H3PO4 + Cd(OH)(TeH)(H2O)2 → P(O)(OH)2(OCd(OH)(H2O)2) + TeH2 in water (solutes in molecular (undissociated) form, 1 M in pure water, implicit solvation only) was studied in ωB97M-V/C-PCM//B3LYP-D4 (remark: checked against only a few measurements), where its Gibbs energy of reaction at 25 °C equals 46.2 kJ/mol.
A C atom (in C3H9Si; bonded to 3 H and Si; C-Si 1.86 Å; one of 2 alike) of reacted SiMe3Cl (split into C3H9Si (on O) and Cl (on Ti)) on bare (110) surface of rutile TiO2 (surface concentration Γ = 0.87 nm⁻²) was studied in PBEsol ΔSCF on r2SCAN+rVV10 geometries (remark: not checked against measurements; other products may be lower), where its core-level C 1s binding-energy shift (relative to C bonded to 3 H and Si in gaseous SiMe3Cl) equals -1.03 eV.
Within PBEsol + harmonic transition-state theory on rescaled r2SCAN geometries and vibrations, an extra O atom in amorphous Ru50Ti50 (mean over cells, no tunneling) (remark: not checked against measurements; for H in metallic glasses such barriers are mostly above the measured ones; a learned potential made the glass; may be off by several orders of magnitude) is found to have a log10 of the diffusivity in m²/s (25 °C) of -36.1, a log10 of the diffusivity in m²/s (100 °C) of -30.2 and a log10 of the diffusivity in m²/s (400 °C) of -19.7.
gaseous CuF(hfac)⁺ (triplet, cation of: fluoro(hexafluoroacetylacetonato)copper) was studied in ωB97X-D3(BJ) (remark: a ground state's spin is unsure), where its Hirshfeld charge on the Cu atom equals 0.82 e, its Hirshfeld charge on the lone F on the central Cu equals -0.33 e, its Hirshfeld charge on the hexafluoroacetylacetonato ligand equals 0.51 e, its Hirshfeld spin population on the Cu atom equals 0.75, its Hirshfeld spin population on the lone F on the central Cu equals 0.19 and its Hirshfeld spin population on the hexafluoroacetylacetonato ligand equals 1.06.
The band of the antisymmetric Si-Cl stretch of Cl bonded to Si (3 modes per cell) at the reacting site after the step O-SiMe3* + Si2Cl6 → O-Si(SiCl3)Cl2* + SiMe3Cl (earlier: SiMe3(NMe2) binds at O-H and loses NMe2 as HNMe2; SiCl3 = trichlorosilyl) on α-cristobalite SiO2(101) with 4.9 single silanols per nm² (1.6 nm² cell) was studied in PBEsol (remark: not checked against measurements; the product may have lower forms; rough, from few k-points), where its infrared intensity (per cell, summed over both in-plane directions) equals 310 km/mol.
Within ωB97M-V//ωB97X-D3(BJ), neutral Cl atom loss from gas-phase MoCl5(thf) on electron-impact ionization, e⁻ + MoCl5(thf) → MoCl4(thf)⁺ + Cl + 2 e⁻ (thf: tetrahydrofuran) (remark: not checked against measurements) is found to have a thermochemical threshold energy at 0 K of 9.81 eV.
Within dielectric-dependent range-separated hybrid r2SCAN, Si_Se in free-standing monolayer 1T-SnSe2 (remark: the same atoms are lower as another defect; such values missed their lab check) is found to have a transition level above valence band (+2/+1) of 0.99 eV, a transition level below conduction band (+2/+1) of 1.37 eV, a transition level relative to the vacuum level (+2/+1) of -6.05 eV, a transition level above valence band (+1/0) of 1.17 eV, a transition level below conduction band (+1/0) of 1.19 eV and a transition level relative to the vacuum level (+1/0) of -5.88 eV.
a bilayer of H-MoSTe (S-Mo-Te from the bottom) midway between AbA BaB and AbA CbC stacking (site letters run upward through the stack, cations lowercase and anions uppercase) was studied in HSE06-D3(BJ) on r2SCAN+rVV10 geometries (remark: not checked against measurements; rough, as the gap is nearly or fully closed; sensitive to the layer spacing, which this method didn't relax), where its energy relative to AbA BaB stacking equals 41.53 meV per unit cell.
A Rh-for-Zr substitution (RhZr) in orthorhombic zirconium(IV) oxide (ZrO2) [No. 29] was studied in r2SCAN, where its Bader charge of the Rh atom (defect charge -5) equals -0.11 e.
Within LAK on r2SCAN geometries, an O atom (neighbours Zn at 1.91 Å (which has 3 O), Zn at 1.98 Å (4 O), Zn at 2.05 Å (4 O), In at 2.27 Å (5 O); 1.65 Å from the defect) at an O vacancy (charge +2; the missing O was bonded to 4 Zn; nearest metals Zn at 1.9 Å, Zn at 2.2 Å, Zn at 2.5 Å, Zn at 2.5 Å and Zn at 3.3 Å) in indium zinc oxide (amorphous, 1 In per 5 Zn) (remark: such values missed their lab check; a learned potential made the glass; the sign means little, as η is near 1) is found to have a quadrupole coupling C_Q of ¹⁷O of 1.92 MHz and a field-gradient asymmetry η of 0.85.
Ga on Al's site next to interstitial Cu in alpha-Al2O3 [R-3c] (charge +2, spin 1/2, about C1 symmetry, nucleus: O with 4 Al at 1.90 to 2.10 Å and 1 Cu at 2.00 Å, 2.0 Å from the atom with the most spin) was studied in PBEsol on HSE06 geometries, where its isotropic ¹⁷O hyperfine coupling a equals -14.1 MHz, its axial ¹⁷O hyperfine coupling b (A∥ = a + 2b) equals -10.2 MHz, its quadrupole coupling eQVzz/h of ¹⁷O equals 1.91 MHz and its net spin on the atom (in its Voronoi cell) equals 0.055 electrons.
Within r2SCAN, a Be-for-Si substitution (BeSi) in tetragonal tungsten silicide (WSi2) [No. 139] (Δμi ≤ 0 and vacancy E_f ≥ 0 as the only bounds on the rich limits, no limits from other compounds) (remark: not checked against measurements; may not be converged with the cell's size) is found to have a solution energy (W-rich, Be from bulk Be) of -0.28 eV and a solution energy (Si-rich, Be from bulk Be) of 0.18 eV.
A Ga atom (bonded to 4 O; 3.25 Å from the defect) at an O vacancy (charge +2; the missing O was bonded to 2 In and 2 Ga; nearest metals Ga at 2.3 Å, In at 2.4 Å, Ga at 2.4 Å, In at 2.4 Å and Ga at 3.3 Å) in amorphous In-Ga oxide (In:Ga = 1:2) was studied in r2SCAN (remark: such values missed their lab check; a learned potential made the glass; the sign means little, as η is near 1), where its quadrupole coupling C_Q of ⁷¹Ga equals 23.9 MHz and its field-gradient asymmetry η equals 0.92.
Zn2SnO4 (P4122) with substitutional Si_Zn on 3.12% of Zn sites, 7.7×10²⁰ /cm³ (charge-neutral periodic doping, site bonded to 4 oxygen atoms, cell fixed to the undoped r2SCAN lattice, dopant site symmetry 2, no spin-orbit interaction) was studied in LAK on r2SCAN geometries (remark: the same calculation in HSE06 missed its lab check; another form is close in energy, and other methods may prefer it), where its calculated change in the band gap (undoped host with as many electrons in jellium) equals -0.008 eV, its rise of the absorption edge (undoped host with as many electrons in jellium) equals 1.353 eV, its optical effective mass (undoped host with as many electrons in jellium) equals 0.465 m_e and its unscreened plasma energy (undoped host with as many electrons in jellium) equals 2.14 eV.
Within r2SCAN + Landauer transport, B at the Σ17 (410) symmetric tilt grain boundary about [001] in fcc Cu (at interstitial sites, 3.79 atoms nm⁻² of solute) (remark: this method missed its lab check on pure metals' clean boundaries; may not be converged) is found to have a specific resistance added to the clean boundary's of 0.179 fΩ m², a specific resistance of 0.308 fΩ m², a mean electron reflection probability of 25.9 % and a Landauer conductance per area of 0.8414 ×10¹⁵ S/m².
The etch step F(g) → F (on the site's own Si), with the surface's Si-Si parted (the first reaction of F• near the Si-Si dimer bond of (*Si)2(*SiF)SiF; biaxially strained by -2%) on Si(100)-(2×1), with one F on each dimer atom (1.14 nm² cell) was studied in HSE06-D3(BJ)//r2SCAN+rVV10 with a ωB97M-V cluster correction (remark: r2SCAN+rVV10 missed its lab check on barriers; a barrierless path may exist; another bond may react more easily; semilocal DFT tends to lower or remove radicals' barriers; the etchant has already bound at the start; the saddle may be that of another motion), where its transition-state energy (relative to the separated reactants) equals -2.77 eV.
Within r2SCAN+rVV10 on r2SCAN geometries, a single interstitial Pd atom in a-InGaZnO4 (charge state +2, EF at midgap, averaged over the lowest-energy site of each cell) (remark: not checked against measurements; a learned potential made the glass) is found to have a solution energy (against bulk Pd) of -0.20 eV and a solution energy (against a free Pd atom) of -4.64 eV.
Within r2SCAN ΔSCF, an O atom (of a hydroxyl; neighbours Ga at 1.83 Å (which has 4 O), Zn at 1.92 Å (4 O); H at 0.981 Å; 0.98 Å from the defect) at interstitial H (charge +1; as a hydroxyl; nearest metals Ga at 2.4 Å, Zn at 2.6 Å, Ga at 2.7 Å, Ga at 2.9 Å and Zn at 3.0 Å) in amorphous In-Ga-Zn oxide (In:Ga:Zn = 1:3:2) (remark: a learned potential made the glass; without the cell's charged background, about 0.2 eV higher per unit of positive charge) is found to have a core-level O 1s binding-energy shift (relative to its element's mean in the defect-free film) of 1.70 eV.
Within optB88-vdW//rev-vdW-DF2, Ru(tmm)(CO)3 adsorbed on Ru(10-15) precovered with 2.4 tmm per nm² (1.69 nm² cell, tmm: trimethylenemethane) (remark: the same calculation in rev-vdW-DF2 missed its lab check on clean surfaces; a ligand is bound by another atom than usual; it may split as it lands) is found to have a change in adsorption energy from the clean surface (positive if weaker) of 1.64 eV.
Within r2SCAN, the Ti-S pair (Ti on Mo's site and S on Mo's site) in Mo [Im-3m] (108-site supercell) is found to have a Ti-S distance (in the most stable configuration found) of 2.75 Å.
a Si DB with three O nearest neighbours near the Si(001)/SiO2 interface (model #2) (2.6 Å into the amorphous SiO2 from interface 1, total charge 0, reaction: Si• + NH3 → Si-NH2 + H) was studied in HSE06 (remark: one path at one site in one model; the bonds that change differ from those named; the released atom ends up bonded, not free; only one step of a longer route, starting from an intermediate; not checked against measurements), where its energy of the transition state relative to the neutral dangling bond alone and NH3 in the gas equals 0.25 eV and its energy of the final state relative to the neutral dangling bond alone and NH3 in the gas equals -0.66 eV.
Vacancy-mediated migration of Bi in cubic titanium(III) nitride (TiN) [No. 225] (replacing titanium, with a titanium-site vacancy as its partner) was studied in r2SCAN, where its Bader charge of Bi (in the lowest state) equals 1.69 e, its magnetic moment of Bi (in the lowest state) equals 0 μB, its relaxation volume (in the lowest state) equals 11.2 Å³ and its shortest Bi-N distance (in the lowest state) equals 2.18 Å.
a wurtzite-type Zn0.67Mg0.33O(0001) capacitor with Ir-terminated IrAl(001) electrodes at zero bias (8 cation layers, cation-ordered alloy with the minority species in zigzag chains, CsCl-structured IrAl strained into lattice match with the film, sharp-interface monodomain model) was studied in PBEsol with a finer k-mesh on r2SCAN+rVV10 geometries (remark: the same calculation in r2SCAN+rVV10 missed its lab check; the electrode is strained by up to 6.2%; a band edge is near the Fermi level in r2SCAN+rVV10, so carriers may spill into the film; includes any change in the interface's bonding), where its change in the electron barrier on polarization switching (pointing away from the electrode minus toward it) equals -0.74 eV.
A freestanding 0.43-nm-thick (111)-oriented thin film of cubic OsAl [No. 221] (5 atomic layers thick, Al-terminated top and bottom, current in the [10-1] direction at 300 K) was studied in PBEsol + non-self-consistent spin-orbit coupling on rescaled r2SCAN geometries (remark: not checked against measurements; functionals differ widely on its moments), where its ballistic conductance per width (Fermi level shifted by -0.2 eV) equals 6.01 G₀/nm, its ballistic conductance per width (Fermi level shifted by -0.1 eV) equals 5.76 G₀/nm, its ballistic conductance per width (Fermi level shifted by +0.1 eV) equals 5.35 G₀/nm and its ballistic conductance per width (Fermi level shifted by +0.2 eV) equals 4.50 G₀/nm.
Within rev-vdW-DF2//r2SCAN+rVV10, the reaction OH* + EtOH → OEt* + H2O (surface group's replacement) on hydroxylated β-Ga2O3(010) surface (5.8 terminal OH nm⁻², 5.8 bridging OH nm⁻²) (cell cross-section 1.37 nm² parallel to the surface) (remark: not checked against measurements; the barrier may be largely the molecule's release from another site) is found to have an activation barrier (from the adsorbed state) of 0.65 eV, a transition-state energy (relative to the separated reactants) of -0.23 eV, a reverse barrier (from the adsorbed products) of 0.39 eV and an overall barrier (largest rise from any state to a later one, desorption included) of 0.81 eV.
The reaction GaBr3* → GaBr3(g) at the added Ga atom (originally bonded to 6 F) on GaF3(01-12) with a single extra GaF3 formula unit (simulation cell with a 2.01 nm² cross-section parallel to the surface) was studied in r2SCAN+rVV10 (remark: not checked against measurements), where its desorption energy of the etch product equals 2.30 eV.
magnesium and germanium co-doped zinc blende AlN, 16.7 at.% Mg and 16.7 at.% Ge on the cation sublattice (fully relaxed Al32Mg8Ge8N48 supercell, one special quasi-random structure) was studied in r2SCAN (remark: not checked against measurements), where its energy relative to the wurtzite phase equals 21.7 meV per formula unit.
Within r2SCAN+rVV10, SiH3(NMe2) adsorbed on zinc-blende ZnS(110), with one H2S for each top Zn, a third of them split into SH and H (undissociated, 0.82 molecules/nm²) (remark: the surface is metastable, as it has a lower form; at best metastable, as a reacted form is lower in r2SCAN+rVV10) is found to have a shortest hydrogen bond (S-H···N, from the surface's H to the acceptor) of 1.65 Å, a largest change in Si-N bond length on adsorption of 0.035 Å, a largest change in Si-H bond length on adsorption of -0.016 Å and a largest change in C-N bond length on adsorption of 0.015 Å.
gaseous MnCp(C2H4)(CO)2 (name: dicarbonyl(cyclopentadienyl)(ethylene)manganese) was studied in B2GP-PLYP-D3(BJ)//ωB97X-D3(BJ) (remark: not checked against measurements; the double hybrid and the other functionals disagree; spin-contaminated), where its adiabatic electron affinity (the anion is in loosely held pieces) equals -1.21 eV.
Within PBE0-D3(BJ)/SMD//B3LYP-D4, the aqueous cleavage of the Ga-N bond of GaCl2(H2O)-NHGa(OH)2(H2O) (a cluster model of GaN) by H2O2 (keeping its O-O bond) (1 M etchant, 3 more waters treated explicitly, bond from the metal to the incoming group forms first) (remark: this method missed its lab check; includes the metal's uptake of water; the metal may hold too few waters; forms with a further bridge, which can be much lower, were left out) is found to have a Gibbs energy of the reactant complex relative to the separated reactants (25 °C) of -2.2 kJ/mol, a Gibbs energy of the first transition state relative to the separated reactants (Ga-O forms and H transfer, 25 °C) of 31.9 kJ/mol, a Gibbs energy of the intermediate relative to the separated reactants (with the bond whole and a new group other than water on the metal, 25 °C) of -4.8 kJ/mol, a Gibbs energy of the second transition state relative to the separated reactants (Ga-N breaks, 25 °C) of 78.3 kJ/mol and a Gibbs energy of the product complex relative to the separated reactants (25 °C) of -9.5 kJ/mol.
Ni(CH2CHCH2)Cp adsorbed on Ni/Si-terminated NiSi(111) precovered with 7.8 Ni per nm² (1.16 nm² of surface per periodic cell) was studied in rev-vdW-DF2, where its net Bader charge on the adsorbate equals -0.72 e, its work function change on adsorption equals -0.84 eV and its highest harmonic wavenumber of the adsorbate equals 3111 cm-1.
Within PBEsol ΔSCF on r2SCAN geometries, the N–vacancy pair (NGe–VGe) in germanium (Ge) (at the measured lattice, charge -1, atom: Ge with 3 Ge at 2.49 to 2.50 Å, 2.0 Å from the defect) (remark: such values missed their lab check; the ground state's spin is unsure; one k-point can split like atoms by about 0.3 eV) is found to have a core-level Ge 2p binding-energy shift (relative to the perfect crystal) of -0.86 eV.